Crystal & Space group & System & Functional & Lowest optical phonon at the zone centre (negative if imaginary) [cm⁻¹] \\
\hline
HfRh & P4/mmm & - & r²SCAN & 142.6 \\
GaBPAs & R3m & under biaxial strain of +2.4% in the (0001) plane & HSE & 106.3 \\
Sc₂OS₂ & P4/nmm & - & rVV10 & 27.39 \\
V₈CrRe & C2/m & - & MACE-MPA-0 (machine-learned potential) & 138.6 \\
BaMg₃O₄ & Cmmm & - & MACE-MPA-0 (machine-learned potential) & -159.8 \\
Mn₅FeCo₄ & P4/mmm & - & GGA-PBEsol & 98.21 \\
SnSi7 & P-4m2 & on the lattice of GeSi7 & GGA-PBEsol & 60.82 \\
Cd₆ZnTe₇ & R3m & - & Stillinger-Weber (force field) & 20.98 \\